DFT (PBEsol) predicts that PbZnTe₂ (space group P4̄m2) (remark: doubtful: the cell is unstable against strain in DFT) has an elastic stiffness constant C11 of 46.81 GPa, an elastic stiffness constant C12 of 21.23 GPa, an elastic stiffness constant C13 of 34.49 GPa, an elastic stiffness constant C33 of 62.65 GPa and an elastic stiffness constant C44 of -19.28 GPa.
PET-MAD-S 1.6 (machine-learned potential) predicts that Ag₂Pb (space group Fm3̄m) has an elastic stiffness constant C11 of 37.32 GPa, an elastic stiffness constant C12 of 50.49 GPa and an elastic stiffness constant C44 of -6.15 GPa.
SevenNet-0 (machine-learned potential) gives lithium aluminate (LiAlO₂) (space group R3̄m) (remark: doubtful: the cell is unstable against strain in DFT) an elastic stiffness constant C11 of 296.7 GPa, an elastic stiffness constant C12 of 85.89 GPa, an elastic stiffness constant C13 of 29.41 GPa, an elastic stiffness constant C33 of 350.1 GPa and an elastic stiffness constant C44 of -29.12 GPa.
PET-OMat-S (machine-learned potential) predicts that LaAg (space group Pm3̄m) (on the lattice of ScAg) has an elastic stiffness constant C11 of 131.1 GPa, an elastic stiffness constant C12 of 158.1 GPa and an elastic stiffness constant C44 of 60.20 GPa.
PBE+D3(BJ) gives InSbSTe₂ (space group R3m) (remark: doubtful: the cell is unstable against strain in DFT) an elastic stiffness constant C11 of 67.10 GPa, an elastic stiffness constant C12 of 44.41 GPa, an elastic stiffness constant C13 of 26.31 GPa, an elastic stiffness constant C33 of 37.49 GPa and an elastic stiffness constant C44 of -1.65 GPa.
PET-OMat-S (machine-learned potential) predicts that In (space group I4/mmm) has an elastic stiffness constant C11 of 55.72 GPa, an elastic stiffness constant C12 of 17.97 GPa, an elastic stiffness constant C13 of 31.09 GPa, an elastic stiffness constant C33 of 48.54 GPa and an elastic stiffness constant C44 of 22.05 GPa. As measured, it has a C11 of 45.4 GPa (body-centered tetragonal, single crystal, 298 K, adiabatic), a C12 of 40 GPa (single crystal), a C13 of 40.5 GPa (single crystal, 293 K), a C33 of 45.2 GPa (body-centered tetragonal, single crystal, 298 K, adiabatic) and a C44 of 6.51 GPa (single crystal, 300 K).
PET-OMat-S (machine-learned potential) gives body-centered cubic niobium an elastic stiffness constant C11 of 219.5 GPa, an elastic stiffness constant C12 of 144.9 GPa and an elastic stiffness constant C44 of -7.57 GPa. Experimentally, Nb (Im-3m) has a C11 of 246 GPa (bcc), a C12 of 135 GPa (bcc) and a C44 of 28.7 GPa (single crystal, 300 K).
vdW-DF-cx gives TlLiOS (space group P4/nmm) (remark: doubtful: the cell is unstable against strain in DFT) an elastic stiffness constant C11 of 102.1 GPa, an elastic stiffness constant C12 of 44.55 GPa, an elastic stiffness constant C13 of 34.68 GPa, an elastic stiffness constant C33 of 68.77 GPa and an elastic stiffness constant C44 of -98.63 GPa.